First-principles data

formula	theory	remark	migration barrier of the interstitial N (along [3-1-20]) [eV]	migration barrier of the interstitial N (along [-15-40]) [eV]
N diffusion along the Σ7 (0001) twist grain boundary in hcp Ru	DFT-r2SCAN	this method missed its lab check	1.66	1.66